amorphous SiO2 with 4.1 OH per nm², band of the O-C stretch of CH3 bonded to O (the 2nd highest in wavenumber of 3 such; one mode per cell) at the reacting site before the step O-H* + O-Hf(OMe)3* → (O)2Hf(OMe)2* + MeOH (earlier: Hf(OMe)4 monomer binds at O-H and loses OMe as MeOH), 1.5 nm² cell | r2SCAN+rVV10 (remark: one small patch, and a learned potential made the glass) | mean length of the bonds involved in the stretch: 1.404 Å | bond-parallel Cartesian force constant k∥ between the two bonded atoms: 22.5 eV/Å²
(0001)-oriented β-Si3N4 with 6.0 NH2 and 6.0 NH surface species per nm², band of the symmetric N-H stretch of NH2 bonded to Hf (one mode per cell) at the reacting site before the step N-Hf(NH2)(NMe2)2* + NH3 → N-Hf(NH2)2(NMe2)* + HNMe2 (earlier: Hf(NMe2)4 binds at N-H and loses NMe2 as HNMe2, then NH3 replaces the grafted group's NMe2 with NH2, releasing HNMe2), 1.5 nm² cell | r2SCAN+rVV10 | mean length of the bonds involved in the stretch: 1.014 Å | bond-parallel Cartesian force constant k∥ between the two bonded atoms: 41.1 eV/Å²